Computed values

F⁻ pathway for Si–O cleavage of the SiO_xN_y model cluster Si(NH$_2$)$_2$(OH)-OSiH$_3$ in water, 3 further explicit waters, etchant at 1 mol/L, associative path
functional: PBE0-D3(BJ)/SMD//B3LYP-D4
remark: this method missed its lab check; the change with temperature is unreliable
log10(k$_{Eyring}$/s⁻¹) per bond at 80 °C with 1 mol/L etchant: 1.3

attack of HF on Sn(CH$_3$)(OH)$_2$-OSn(OH)$_2$CH$_3$ (a cluster representing a tin-oxo resist) that breaks the Sn–O bond in water, 3 further explicit waters, etchant at 1 mol/L, a path on which the metal first binds the new group
functional: ωB97M-V/C-PCM//B3LYP-D4
remark: this method missed its lab check; the change with temperature is unreliable; the metal has fewer neighbors than in many solids, so may react far more easily than its film; the metal may hold too few waters; ωB97M-V's barriers on metals are below measured ones; forms with a further bridge, which can be much lower, were left out
log10(k$_{Eyring}$/s⁻¹) per bond at 80 °C with 1 mol/L etchant: 3.5

aqueous oxidation of the Si-Si bond of SiH2(OH)-SiH2CH3 (a cluster model of carbon-doped silicon) by HO2⁻, 3 further explicit waters, etchant at 1 mol/L, multistep oxidation
functional: LC-ωPBE-D3(BJ)/SMD//B3LYP-D4
remark: this method missed its lab check; the change with temperature is unreliable
log10(k$_{Eyring}$/s⁻¹) per bond at 80 °C with 1 mol/L etchant: 3.7

wet-etch step in which aqueous F⁻ breaks the Ge-Si bond of the SiGe cluster model GeH(SiH$_3$)F-SiH$_3$, 3 further explicit waters, etchant at 1 mol/L, associative path
functional: PBE0-D3(BJ)/SMD//B3LYP-D4
remark: this method missed its lab check; the change with temperature is unreliable; ωB97M-V's barriers for Ge and SiGe are far above those from measured etch rates
log10(k$_{Eyring}$/s⁻¹) per bond at 80 °C with 1 mol/L etchant: -10.6